Calculated properties

| compound | space group | system | method | ionization potential [eV] |
|---|---|---|---|---|
| Rb<sub>4</sub>BeP<sub>2</sub> | R-3m, rhombohedral | (11-20)-oriented surface, film 8.6 angstroms in thickness | PBEsol | 2.55 |